DFT results

intermetallic PdAuAgCu (No. 99) by PET-OMAD-S (machine-learned potential) → volume per atom 14.8 Å³ per atom
BeZn3S4 (I-42m) by HSE → E_f -1.02 eV per atom